DFT results

crystal  space group  case  method  remark  result
monoclinic ZrO$_2$  -  As$_{\mathrm{Zr}}$, global-minimum configuration found for each charge state  hybrid DFT (HSE06)  not checked against measurements  lowest principal value of the elastic dipole (positive if it expands the crystal) (charge +1, Fermi level at the valence band top) -18.2 eV; middle principal value of the elastic dipole (positive if it expands the crystal) (charge +1, Fermi level at the valence band top) -5.6 eV; highest principal value of the elastic dipole (positive if it expands the crystal) (charge +1, Fermi level at the valence band top) 3.9 eV
wurtzite AlN  P63mc  interstitial Mo, in the growth that favours it most, with chemical potentials relative to the elements of 0 eV for Mo  r2SCAN with HSE06 band edges  a lower state may be missing; an unsure finite-size correction; not checked against measurements  formation energy with Fermi level at valence band top (charge +3) 1.64 eV; formation energy with Fermi level at valence band top (charge +2) 3.51 eV; formation energy with Fermi level in mid gap 9.11 eV